## clean Mo(211), recoil ejection of Mo from the surface, kick along the outward normal to the Mo atom, which has 8 Mo-Mo bonds to the surface and is outermost, 0.97 nm² cell at 0 K, one trajectory after a recoil of 7.444 eV
r²SCAN molecular dynamics results
force pulling the Mo back (at 160.73 fs): 0.53 eV/Å
force pulling the Mo back (at 208.73 fs): 0.22 eV/Å